Relaxed structures from a DFT study of C2H4 adsorbed on bare Cu(100)

They can include metastable forms and reference structures, such as a clean host or a free molecule. Learned potentials proposed many of the starting structures, and made any amorphous part.

A slab (C2Cu64H4), relaxed in r2SCAN+rVV10 with the first 32 atoms held:
70
Lattice="10.07 0 0 0 10.07 0 0 0 26" pbc="T T F"
Cu 1.259 1.259 5
Cu 3.776 1.259 5
Cu 6.294 1.259 5
Cu 8.811 1.259 5
Cu 1.259 3.776 5
Cu 3.776 3.776 5
Cu 6.294 3.776 5
Cu 8.811 3.776 5
Cu 1.259 6.294 5
Cu 3.776 6.294 5
Cu 6.294 6.294 5
Cu 8.811 6.294 5
Cu 1.259 8.811 5
Cu 3.776 8.811 5
Cu 6.294 8.811 5
Cu 8.811 8.811 5
Cu 0 0 6.78
Cu 2.518 0 6.78
Cu 5.035 0 6.78
Cu 7.553 0 6.78
Cu 0 2.518 6.78
Cu 2.518 2.518 6.78
Cu 5.035 2.518 6.78
Cu 7.553 2.518 6.78
Cu 0 5.035 6.78
Cu 2.518 5.035 6.78
Cu 5.035 5.035 6.78
Cu 7.553 5.035 6.78
Cu 0 7.553 6.78
Cu 2.518 7.553 6.78
Cu 5.035 7.553 6.78
Cu 7.553 7.553 6.78
Cu 1.258 1.255 8.566
Cu 3.794 1.277 8.601
Cu 6.277 1.276 8.597
Cu 8.807 1.258 8.569
Cu 1.264 3.777 8.569
Cu 3.794 3.759 8.598
Cu 6.276 3.758 8.601
Cu 8.812 3.781 8.566
Cu 1.257 6.296 8.569
Cu 3.775 6.29 8.567
Cu 6.299 6.295 8.564
Cu 8.818 6.3 8.569
Cu 1.253 8.806 8.569
Cu 3.771 8.81 8.565
Cu 6.295 8.816 8.568
Cu 8.814 8.809 8.569
Cu 7.553 -0.001 10.297
Cu 10.067 0.004 10.305
Cu 0 2.518 10.305
Cu 2.487 2.51 10.302
Cu 7.584 2.526 10.302
Cu 0.004 5.032 10.305
Cu 2.518 5.037 10.297
Cu 7.563 5.046 10.288
Cu 5.044 5.07 10.298
Cu 2.521 7.55 10.305
Cu 0 7.553 10.313
Cu 5.035 7.553 10.304
Cu 7.55 7.556 10.305
Cu 5.027 10.035 10.298
Cu 2.507 10.059 10.288
Cu 5.036 2.518 10.506
C 4.518 2.071 12.575
C 5.558 2.962 12.575
H 4.691 1.006 12.696
H 3.493 2.407 12.7
H 6.583 2.626 12.698
H 5.385 4.026 12.697

A slab (C2Cu64H4), relaxed in r2SCAN+rVV10 with the first 32 atoms held:
70
Lattice="10.07 0 0 0 10.07 0 0 0 26" pbc="T T F"
Cu 1.259 1.259 5
Cu 3.776 1.259 5
Cu 6.294 1.259 5
Cu 8.811 1.259 5
Cu 1.259 3.776 5
Cu 3.776 3.776 5
Cu 6.294 3.776 5
Cu 8.811 3.776 5
Cu 1.259 6.294 5
Cu 3.776 6.294 5
Cu 6.294 6.294 5
Cu 8.811 6.294 5
Cu 1.259 8.811 5
Cu 3.776 8.811 5
Cu 6.294 8.811 5
Cu 8.811 8.811 5
Cu 0 0 6.78
Cu 2.518 0 6.78
Cu 5.035 0 6.78
Cu 7.553 0 6.78
Cu 0 2.518 6.78
Cu 2.518 2.518 6.78
Cu 5.035 2.518 6.78
Cu 7.553 2.518 6.78
Cu 0 5.035 6.78
Cu 2.518 5.035 6.78
Cu 5.035 5.035 6.78
Cu 7.553 5.035 6.78
Cu 0 7.553 6.78
Cu 2.518 7.553 6.78
Cu 5.035 7.553 6.78
Cu 7.553 7.553 6.78
Cu 1.256 1.257 8.569
Cu 3.774 1.262 8.566
Cu 6.299 1.258 8.563
Cu 8.818 1.254 8.569
Cu 1.264 3.776 8.57
Cu 3.794 3.794 8.598
Cu 6.277 3.796 8.601
Cu 8.812 3.773 8.568
Cu 1.259 6.298 8.567
Cu 3.794 6.275 8.601
Cu 6.277 6.277 8.597
Cu 8.807 6.294 8.57
Cu 1.253 8.817 8.569
Cu 3.771 8.813 8.564
Cu 6.296 8.808 8.566
Cu 8.814 8.814 8.569
Cu 0 0 10.313
Cu 2.521 0.003 10.305
Cu 5.035 0.001 10.303
Cu 0.004 2.521 10.305
Cu 2.518 2.515 10.296
Cu 5.042 2.479 10.294
Cu 7.562 2.507 10.288
Cu 0.001 5.035 10.305
Cu 2.49 5.042 10.305
Cu 7.582 5.028 10.305
Cu 10.067 7.549 10.305
Cu 2.508 7.563 10.288
Cu 5.028 7.592 10.294
Cu 7.553 7.556 10.296
Cu 7.55 10.068 10.305
Cu 5.036 5.036 10.507
C 5.623 4.671 12.574
C 4.479 5.424 12.576
H 5.588 3.594 12.699
H 3.506 4.96 12.708
H 6.597 5.137 12.694
H 4.516 6.501 12.694

A slab (C2Cu64H4), relaxed in r2SCAN+rVV10 with the first 32 atoms held:
70
Lattice="10.07 0 0 0 10.07 0 0 0 26" pbc="T T F"
Cu 1.259 1.259 5
Cu 3.776 1.259 5
Cu 6.294 1.259 5
Cu 8.811 1.259 5
Cu 1.259 3.776 5
Cu 3.776 3.776 5
Cu 6.294 3.776 5
Cu 8.811 3.776 5
Cu 1.259 6.294 5
Cu 3.776 6.294 5
Cu 6.294 6.294 5
Cu 8.811 6.294 5
Cu 1.259 8.811 5
Cu 3.776 8.811 5
Cu 6.294 8.811 5
Cu 8.811 8.811 5
Cu 0 0 6.78
Cu 2.518 0 6.78
Cu 5.035 0 6.78
Cu 7.553 0 6.78
Cu 0 2.518 6.78
Cu 2.518 2.518 6.78
Cu 5.035 2.518 6.78
Cu 7.553 2.518 6.78
Cu 0 5.035 6.78
Cu 2.518 5.035 6.78
Cu 5.035 5.035 6.78
Cu 7.553 5.035 6.78
Cu 0 7.553 6.78
Cu 2.518 7.553 6.78
Cu 5.035 7.553 6.78
Cu 7.553 7.553 6.78
Cu 1.253 1.253 8.569
Cu 3.773 1.258 8.567
Cu 6.295 1.263 8.569
Cu 8.814 1.256 8.569
Cu 1.258 3.771 8.564
Cu 3.795 3.794 8.601
Cu 6.276 3.793 8.597
Cu 8.808 3.775 8.567
Cu 1.263 6.296 8.566
Cu 3.794 6.277 8.598
Cu 6.275 6.276 8.6
Cu 8.813 6.299 8.564
Cu 1.257 8.814 8.569
Cu 3.776 8.807 8.57
Cu 6.298 8.812 8.567
Cu 8.817 8.818 8.569
Cu 0 0 10.313
Cu 5.035 0 10.305
Cu 7.549 0.004 10.305
Cu 2.507 2.508 10.288
Cu 5.027 2.488 10.304
Cu 7.555 2.518 10.296
Cu 10.068 2.521 10.305
Cu 0 5.035 10.303
Cu 2.481 5.028 10.296
Cu 7.59 5.043 10.296
Cu 0.003 7.55 10.305
Cu 2.516 7.552 10.296
Cu 5.043 7.582 10.304
Cu 7.564 7.563 10.288
Cu 2.521 10.067 10.305
Cu 5.035 5.035 10.507
C 4.632 4.476 12.575
C 5.449 5.575 12.576
H 5.039 3.477 12.696
H 3.558 4.575 12.698
H 6.523 5.477 12.696
H 5.042 6.574 12.704

A slab (C2Cu64H4), relaxed in rev-vdW-DF2 with the first 32 atoms held:
70
Lattice="10.204 0 0 0 10.204 0 0 0 26.3458" pbc="T T F"
Cu 1.276 1.276 5.066
Cu 3.826 1.276 5.066
Cu 6.378 1.276 5.066
Cu 8.928 1.276 5.066
Cu 1.276 3.826 5.066
Cu 3.826 3.826 5.066
Cu 6.378 3.826 5.066
Cu 8.928 3.826 5.066
Cu 1.276 6.378 5.066
Cu 3.826 6.378 5.066
Cu 6.378 6.378 5.066
Cu 8.928 6.378 5.066
Cu 1.276 8.928 5.066
Cu 3.826 8.928 5.066
Cu 6.378 8.928 5.066
Cu 8.928 8.928 5.066
Cu 0 0 6.87
Cu 2.551 0 6.87
Cu 5.102 0 6.87
Cu 7.653 0 6.87
Cu 0 2.551 6.87
Cu 2.551 2.551 6.87
Cu 5.102 2.551 6.87
Cu 7.653 2.551 6.87
Cu 0 5.102 6.87
Cu 2.551 5.102 6.87
Cu 5.102 5.102 6.87
Cu 7.653 5.102 6.87
Cu 0 7.653 6.87
Cu 2.551 7.653 6.87
Cu 5.102 7.653 6.87
Cu 7.653 7.653 6.87
Cu 1.271 1.27 8.679
Cu 3.823 1.275 8.675
Cu 6.38 1.279 8.677
Cu 8.931 1.273 8.679
Cu 1.274 3.821 8.672
Cu 3.847 3.846 8.712
Cu 6.359 3.845 8.708
Cu 8.927 3.823 8.675
Cu 1.278 6.381 8.674
Cu 3.845 6.359 8.708
Cu 6.357 6.358 8.712
Cu 8.93 6.383 8.672
Cu 1.273 8.931 8.679
Cu 3.824 8.926 8.678
Cu 6.382 8.929 8.675
Cu 8.934 8.934 8.679
Cu 0 0 10.447
Cu 5.102 0 10.437
Cu 7.651 0.003 10.439
Cu 2.543 2.544 10.422
Cu 5.097 2.521 10.43
Cu 7.655 2.552 10.431
Cu 10.203 2.554 10.439
Cu 0 5.102 10.436
Cu 2.511 5.097 10.423
Cu 7.693 5.107 10.423
Cu 0.002 7.651 10.439
Cu 2.549 7.653 10.431
Cu 5.107 7.683 10.43
Cu 7.662 7.66 10.422
Cu 2.554 10.201 10.439
Cu 5.102 5.102 10.65
C 4.735 4.524 12.77
C 5.464 5.685 12.77
H 5.222 3.552 12.883
H 3.648 4.536 12.877
H 6.55 5.673 12.879
H 4.976 6.657 12.882

A slab (C2Cu64H4), relaxed in vdW-DF2 with the first 32 atoms held:
70
Lattice="10.6168 0 0 0 10.6168 0 0 0 27.4118" pbc="T T F"
Cu 1.327 1.327 5.271
Cu 3.981 1.327 5.271
Cu 6.636 1.327 5.271
Cu 9.289 1.327 5.271
Cu 1.327 3.981 5.271
Cu 3.981 3.981 5.271
Cu 6.636 3.981 5.271
Cu 9.289 3.981 5.271
Cu 1.327 6.636 5.271
Cu 3.981 6.636 5.271
Cu 6.636 6.636 5.271
Cu 9.289 6.636 5.271
Cu 1.327 9.289 5.271
Cu 3.981 9.289 5.271
Cu 6.636 9.289 5.271
Cu 9.289 9.289 5.271
Cu 0 0 7.148
Cu 2.655 0 7.148
Cu 5.308 0 7.148
Cu 7.963 0 7.148
Cu 0 2.655 7.148
Cu 2.655 2.655 7.148
Cu 5.308 2.655 7.148
Cu 7.963 2.655 7.148
Cu 0 5.308 7.148
Cu 2.655 5.308 7.148
Cu 5.308 5.308 7.148
Cu 7.963 5.308 7.148
Cu 0 7.963 7.148
Cu 2.655 7.963 7.148
Cu 5.308 7.963 7.148
Cu 7.963 7.963 7.148
Cu 1.325 1.324 9.03
Cu 3.978 1.326 9.026
Cu 6.64 1.326 9.027
Cu 9.292 1.326 9.031
Cu 1.326 3.978 9.026
Cu 3.992 3.991 9.048
Cu 6.627 3.991 9.047
Cu 9.291 3.978 9.027
Cu 1.327 6.64 9.027
Cu 3.991 6.626 9.047
Cu 6.626 6.626 9.048
Cu 9.291 6.639 9.026
Cu 1.326 9.291 9.031
Cu 3.978 9.29 9.027
Cu 6.639 9.291 9.027
Cu 9.293 9.293 9.031
Cu 5.309 2.631 10.839
Cu 2.651 2.651 10.844
Cu 7.964 2.654 10.849
Cu 2.631 5.309 10.84
Cu 7.986 5.309 10.84
Cu 2.654 7.963 10.849
Cu 5.309 7.985 10.84
Cu 7.966 7.966 10.844
Cu 0 0 10.857
Cu 2.655 -0.001 10.853
Cu 5.309 0 10.853
Cu 7.962 0.001 10.853
Cu 0 2.655 10.853
Cu 0 5.309 10.853
Cu 5.309 5.308 10.93
Cu 0.001 7.962 10.853
H 5.179 3.76 13.822
C 4.87 4.798 13.81
H 3.803 4.983 13.825
H 6.827 5.616 13.823
C 5.76 5.8 13.811
H 5.45 6.838 13.826

A slab (C2Cu64H4), relaxed in RPBE with the first 32 atoms held:
70
Lattice="10.3882 0 0 0 10.3882 0 0 0 26.8216" pbc="T T F"
Cu 1.299 1.299 5.158
Cu 3.895 1.299 5.158
Cu 6.493 1.299 5.158
Cu 9.089 1.299 5.158
Cu 1.299 3.895 5.158
Cu 3.895 3.895 5.158
Cu 6.493 3.895 5.158
Cu 9.089 3.895 5.158
Cu 1.299 6.493 5.158
Cu 3.895 6.493 5.158
Cu 6.493 6.493 5.158
Cu 9.089 6.493 5.158
Cu 1.299 9.089 5.158
Cu 3.895 9.089 5.158
Cu 6.493 9.089 5.158
Cu 9.089 9.089 5.158
Cu 0 0 6.994
Cu 2.598 0 6.994
Cu 5.194 0 6.994
Cu 7.792 0 6.994
Cu 0 2.598 6.994
Cu 2.598 2.598 6.994
Cu 5.194 2.598 6.994
Cu 7.792 2.598 6.994
Cu 0 5.194 6.994
Cu 2.598 5.194 6.994
Cu 5.194 5.194 6.994
Cu 7.792 5.194 6.994
Cu 0 7.792 6.994
Cu 2.598 7.792 6.994
Cu 5.194 7.792 6.994
Cu 7.792 7.792 6.994
Cu 1.296 1.296 8.834
Cu 3.893 1.302 8.831
Cu 6.497 1.3 8.829
Cu 9.095 1.294 8.834
Cu 1.3 3.891 8.828
Cu 9.09 3.89 8.826
Cu 1.298 6.498 8.826
Cu 9.088 6.497 8.828
Cu 1.294 9.095 8.834
Cu 3.891 9.089 8.829
Cu 6.496 9.087 8.831
Cu 9.093 9.093 8.835
Cu 3.918 3.918 8.87
Cu 6.468 3.92 8.873
Cu 3.92 6.469 8.873
Cu 6.471 6.471 8.87
Cu 0 0 10.622
Cu 2.6 0.002 10.613
Cu 5.194 0 10.609
Cu 0.001 2.6 10.613
Cu 2.594 2.596 10.604
Cu 5.198 2.566 10.604
Cu 7.799 2.592 10.598
Cu 0 5.194 10.609
Cu 2.554 5.197 10.597
Cu 7.834 5.191 10.597
Cu -0.001 7.789 10.613
Cu 2.59 7.796 10.598
Cu 5.19 7.823 10.604
Cu 7.794 7.792 10.604
Cu 7.788 10.387 10.613
Cu 5.193 5.194 10.886
C 5.516 4.591 13.101
C 4.861 5.796 13.101
H 4.97 3.651 13.197
H 6.601 4.534 13.195
H 3.776 5.853 13.192
H 5.406 6.735 13.199
